Calculated properties

quartz (silicon dioxide) (space group P3221), vacancy–vacancy defect pair (V_O–V_Si), net spin moment: 0 μB for charge +2, 1 μB for charge +1, metastable defect configuration for charge +2 by HISS (remark: a lower electronic state was found; it has rearranged away from the named sites; one charge is never the lowest (negative U); an unsure charge correction; this method missed its lab check) -> ε(2+/+) − E_v 1.90 eV, E_c − ε(2+/+) 7.07 eV